First-principles data

With HSE06, we obtain for a Bi-for-Te substitution (Bi_Te) in HfMoS2Te2 (P-6m2) (12.5% Bi) an electronic density of states near the Fermi level (within about 0.4 eV) of 0.346 states/eV per atom.
With r2SCAN, we obtain for a Br-for-Te substitution (Br_Te) in Ga2S2Te (I41md) (1 in 6) a substitutional energy of 0.67 eV.